Simulation summary

DFT-PBE predicts that K2AgBi (space group Cmcm) has a lattice constant a of 10.79 Å, a lattice constant b of 8.479 Å, a lattice constant c of 6.472 Å, a density of 4.433 g/cm³, a mean distance to the nearest neighbour of 3.239 Å and a shortest distance from Bi to its first shell of neighbours of 2.820 Å.
DFT-PBE predicts that SrCaTi2O6 (space group P4/mmm) has a lattice constant a of 3.916 Å, a lattice constant c of 7.828 Å, a density of 4.419 g/cm³ and a mean distance to the nearest neighbour of 2.112 Å.
DFT (r2SCAN) gives Sc2In3Al2N7 (space group R3m) (+0.5% uniaxial strain along [0001]) a lattice constant a of 3.152 Å, a lattice constant c of 54.25 Å, a density of 6.259 g/cm³, a mean distance to the nearest neighbour of 2.199 Å, a shortest distance from Al to its first shell of neighbours of 2.127 Å and a longest distance from Al to its first shell of neighbours of 2.142 Å.
DFT-PBE predicts that Be2NiZnAl2 (space group Pm) has a lattice constant a of 5.601 Å, a lattice constant b of 4.865 Å, a lattice constant c of 6.415 Å, a density of 4.084 g/cm³, a mean distance to the nearest neighbour of 2.281 Å and a β of the conventional cell of 114.2 °.
r2SCAN+D3(BJ) predicts that TaPt2Se6 (space group C2/m) has a lattice constant a of 18.84 Å, a lattice constant b of 3.671 Å, a lattice constant c of 5.764 Å, a density of 8.706 g/cm³, a mean distance to the nearest neighbour of 2.525 Å and a β of the conventional cell of 90.20 °.
DFT-PBE gives Cr5ZnAs3 (space group P-3c1) a lattice constant a of 7.540 Å and a lattice constant c of 5.005 Å.
DFT-PBEsol gives Pb2HfTiO6 (space group P4mm) (-1% equibiaxial strain in (001)) a lattice constant a of 5.567 Å, a lattice constant c of 4.254 Å, a density of 9.278 g/cm³, a mean distance to the nearest neighbour of 2.032 Å, a shortest distance from Ti to its first shell of neighbours of 1.759 Å and a longest distance from Ti to its first shell of neighbours of 1.948 Å.
DFT-PBEsol gives ordered Ga0.5Al0.5N (space group R-3m) (P = 12 GPa) a lattice constant a of 2.883 Å, a lattice constant c of 14.12 Å, a density of 6.113 g/cm³, a mean distance to the nearest neighbour of 2.025 Å and a mean distance from the Ga site to its 6 nearest neighbours of 2.067 Å.
DFT-PBE gives YSc2AlN4 (space group C2/m) (+1% equibiaxial strain in (100)) a lattice constant a of 10.58 Å, a lattice constant b of 3.231 Å, a lattice constant c of 5.647 Å, a density of 4.570 g/cm³, a mean distance to the nearest neighbour of 2.212 Å and a shortest distance from Y to its first shell of neighbours of 2.345 Å.
DFT-PBE gives CuZn2Te3 (space group P3m1) (P = 2 GPa) a lattice constant a of 4.235 Å, a lattice constant c of 10.40 Å, a density of 5.934 g/cm³ and a mean distance to the nearest neighbour of 2.586 Å.
DFT-PBEsol gives alpha-Ga2O3 (space group R-3c) (+1.6% biaxial strain in the (0001) plane) a lattice constant a of 5.086 Å, a lattice constant c of 13.30 Å, a density of 6.268 g/cm³, a mean distance to the nearest neighbour of 1.948 Å, a shortest distance from O to its first shell of neighbours of 1.948 Å and a longest distance from O to its first shell of neighbours of 2.095 Å. In experiments on unstrained Ga2O3 (α (corundum type), R-3c), a = 4.979, c = 13.429 Å (297 K, X-ray diffraction). In experiments on unstrained Ga2O3 (α, R-3c), the density is 6.44 g/cm³ (X-ray density).
DFT-PBEsol gives RhCo (space group R-3m) a lattice constant a of 2.604 Å, a lattice constant c of 12.47 Å, a density of 11.01 g/cm³ and a mean distance to the nearest neighbour of 2.565 Å.
DFT-PBEsol predicts that Zn2SnSiO6 (space group R3) (+1.2% equibiaxial strain in (0001)) has a lattice constant a of 5.139 Å, a lattice constant c of 13.57 Å, a density of 5.997 g/cm³, a mean distance to the nearest neighbour of 1.885 Å, a shortest distance from Zn to its first shell of neighbours of 1.983 Å and a longest distance from Zn to its first shell of neighbours of 2.252 Å.
DFT-PBEsol predicts that CoZnTe2 (space group P-4m2) (+1.5% equibiaxial strain in (001)) has a lattice constant a of 4.224 Å, a lattice constant c of 5.772 Å, a density of 6.119 g/cm³, a mean distance to the nearest neighbour of 2.529 Å, a shortest distance from Zn to its first shell of neighbours of 2.621 Å and a longest distance from Zn to its first shell of neighbours of 2.621 Å.
DFT-PBE predicts that ordered Hf0.25Zr0.75N (space group Cmmm) (-1.6% equibiaxial strain in (010)) has a lattice constant a of 6.379 Å, a lattice constant b of 9.223 Å, a lattice constant c of 3.186 Å, a density of 9.005 g/cm³, a mean distance to the nearest neighbour of 2.246 Å and a shortest distance from Zr to its first shell of neighbours of 2.254 Å.
DFT-PBE gives Ca2SbVO6 (space group I4/m) a lattice constant a of 5.510 Å, a lattice constant c of 7.957 Å, a density of 4.796 g/cm³ and a mean distance to the nearest neighbour of 2.084 Å.